Simulation summary

bare W(110) surface, one impact of a neutral 15 eV Ar atom, at normal incidence, aiming point 0.1 Å from the highest W atom, line of incidence 0.10 Å from surface W and 1.48 Å from W at a depth of 2.1 Å, substrate at 0 K, depths relative to the highest substrate atom, positive into the substrate
functional: r²SCAN molecular dynamics
remark: one trajectory, not a mean
distance of the incident particle from the nearest target atom 1.3 fs into the simulation: 4.29 Å
distance of the incident particle from the nearest target atom 8.9 fs into the simulation: 3.64 Å
distance of the incident particle from the nearest target atom 16.6 fs into the simulation: 2.99 Å
distance of the incident particle from the nearest target atom 24.3 fs into the simulation: 2.34 Å
distance of the incident particle from the nearest target atom 34.8 fs into the simulation: 1.67 Å
distance of the incident particle from the nearest target atom 36.4 fs into the simulation: 1.65 Å

bare Cu(111) surface, one impact of a neutral 50 eV Ar atom, at normal incidence, aiming point 0.1 Å from the highest Cu atom, line of incidence 0.10 Å from surface Cu and 1.36 Å from Cu at a depth of 2.1 Å, substrate at 0 K, depths relative to the highest substrate atom, positive into the substrate
functional: r²SCAN molecular dynamics
remark: one trajectory, not a mean
distance of the incident particle from the nearest target atom 0.8 fs into the simulation: 3.97 Å
distance of the incident particle from the nearest target atom 5 fs into the simulation: 3.32 Å
distance of the incident particle from the nearest target atom 9.2 fs into the simulation: 2.67 Å
distance of the incident particle from the nearest target atom 13.4 fs into the simulation: 2.03 Å
distance of the incident particle from the nearest target atom 17.8 fs into the simulation: 1.41 Å
distance of the incident particle from the nearest target atom 20.9 fs into the simulation: 1.23 Å

Si(100)-(2×1):F with one F per dimer Si atom, one impact of a neutral 15 eV Ar atom, incident along the normal, on a line that passes 1.31 Å from Si 2.5 Å below the top and 0.63 Å from Si 3.9 Å below the top, slab at 0 K, depths below the host's highest atom, negative above it
functional: r²SCAN molecular dynamics
remark: one trajectory, not a mean
distance of the incident particle from the nearest target atom 1.3 fs into the simulation: 3.25 Å
distance of the incident particle from the nearest target atom 8.9 fs into the simulation: 2.78 Å
distance of the incident particle from the nearest target atom 16.6 fs into the simulation: 2.41 Å
distance of the incident particle from the nearest target atom 24.4 fs into the simulation: 2.23 Å
distance of the incident particle from the nearest target atom 32.5 fs into the simulation: 2.31 Å
distance of the incident particle from the nearest target atom 40.5 fs into the simulation: 2.57 Å

bare Ru(0001), one impact of a neutral 5 eV H atom, incident along the normal, aimed at a point 0.1 Å from the highest Ru atom, on a line that passes 0.10 Å from Ru at the top and 1.48 Å from Ru 2.0 Å below the top, slab at 0 K, depths below the host's highest atom, negative above it
functional: r²SCAN molecular dynamics
remark: one trajectory, not a mean; leaves out the loss to the electrons, which may be larger
distance of the incident particle from the nearest target atom 0.3 fs into the simulation: 2.81 Å
distance of the incident particle from the nearest target atom 2.2 fs into the simulation: 2.18 Å
distance of the incident particle from the nearest target atom 3.9 fs into the simulation: 1.54 Å
distance of the incident particle from the nearest target atom 5.8 fs into the simulation: 1.01 Å
distance of the incident particle from the nearest target atom 6.7 fs into the simulation: 1.12 Å
distance of the incident particle from the nearest target atom 8.5 fs into the simulation: 1.79 Å

C(0001) (graphite), one impact of a neutral 5 eV Ar atom, polar angle of incidence 60°, impact parameters of 1.79 Å and 1.37 Å with respect to two first-layer C atoms, surface temperature 0 K, depth counted downward from the top host atom
functional: r²SCAN molecular dynamics
remark: one trajectory, not a mean
distance of the incident particle from the nearest target atom 1.3 fs into the simulation: 3.49 Å
distance of the incident particle from the nearest target atom 15.6 fs into the simulation: 3.10 Å
distance of the incident particle from the nearest target atom 28.6 fs into the simulation: 2.88 Å
distance of the incident particle from the nearest target atom 41.6 fs into the simulation: 2.70 Å
distance of the incident particle from the nearest target atom 57.2 fs into the simulation: 2.53 Å
distance of the incident particle from the nearest target atom 59.8 fs into the simulation: 2.53 Å

rearranged form of amorphous SiO2 with F, one impact of a neutral 15 eV Ar atom, 0° off-normal, 0 K slab, initial line of flight 0.56 Å from F (z = 1.4 Å) and 0.92 Å from Si (z = 2.3 Å), depth z positive into the slab from the outermost host atom
functional: r²SCAN molecular dynamics
remark: one trajectory, not a mean; a learned potential made the glass
distance of the incident particle from the nearest target atom 72.4 fs into the simulation: 2.51 Å
distance of the incident particle from the nearest target atom 98.1 fs into the simulation: 2.75 Å
distance of the incident particle from the nearest target atom 218.1 fs into the simulation: 3.23 Å
distance of the incident particle from the nearest target atom 344.1 fs into the simulation: 3.29 Å
distance of the incident particle from the nearest target atom 470.1 fs into the simulation: 3.19 Å
distance of the incident particle from the nearest target atom 596.1 fs into the simulation: 3.48 Å

fluorinated monoclinic HfO2(-111), with 18.3 F per nm², one impact of a neutral 25 eV F atom, incident along the normal, on a line that passes 1.14 Å from F 1.0 Å above the top and 1.30 Å from Hf 0.5 Å below the top, slab at 0 K, depths below the host's highest atom, negative above it
functional: r²SCAN molecular dynamics
remark: one trajectory, not a mean
distance of the incident particle from the nearest target atom 0.6 fs into the simulation: 2.82 Å
distance of the incident particle from the nearest target atom 4.5 fs into the simulation: 2.26 Å
distance of the incident particle from the nearest target atom 8.5 fs into the simulation: 1.75 Å
distance of the incident particle from the nearest target atom 12.6 fs into the simulation: 1.39 Å
distance of the incident particle from the nearest target atom 17 fs into the simulation: 1.53 Å
distance of the incident particle from the nearest target atom 21.6 fs into the simulation: 1.76 Å

ML MoS2, one impact of a neutral 25 eV Ar atom, 0° off normal, aimed 0.1 Å from the center of the most open top-layer hollow, initial line of flight 1.73 and 1.87 Å from two top S atoms, T_sub = 0 K, depth w.r.t. the uppermost host atom (+ below, − above)
functional: r²SCAN molecular dynamics
remark: one trajectory, not a mean
distance of the incident particle from the nearest target atom 1.2 fs into the simulation: 3.70 Å
distance of the incident particle from the nearest target atom 7.1 fs into the simulation: 3.14 Å
distance of the incident particle from the nearest target atom 13.1 fs into the simulation: 2.63 Å
distance of the incident particle from the nearest target atom 19.3 fs into the simulation: 2.22 Å
distance of the incident particle from the nearest target atom 26.5 fs into the simulation: 2.01 Å
distance of the incident particle from the nearest target atom 39.1 fs into the simulation: 2.22 Å